1. hydroxylated (101) face of α-cristobalite SiO2 with 4.9 OH nm⁻² present as single silanols, band of the O-H stretch of OH bonded to Hf (the 3rd highest in wavenumber of 3 such; one mode per cell) at the reacting site before the step Hf-O-H* + GaMe3 → Hf-O-GaMe2* + CH4 (earlier: HfCl4 binds at O-H and loses Cl as HCl, then H2O replaces the grafted group's Cl with OH, releasing HCl (three times)), A_cell = 1.6 nm²: rev-vdW-DF2 (remark: not checked against measurements) infrared intensity (per cell, field normal to the surface) 18 km/mol
2. Si(001)-(2×1):H surface (termination intact outside the sites involved), band of the symmetric Ge-Si stretch of Si bonded to two Cl and two Ge (mixed with the symmetric Si-Cl stretch of Cl bonded to Si; one mode per cell) at the reacting site after the step SiCl2(g) → SiCl2* (at the two atoms of one dimer (bare Ge and bare Ge)), A_cell = 2.4 nm²: PBEsol (remark: not checked against measurements; the product may have lower forms; less sure, as it couples to atoms that were held) infrared intensity (per cell, field normal to the surface) 2.3 km/mol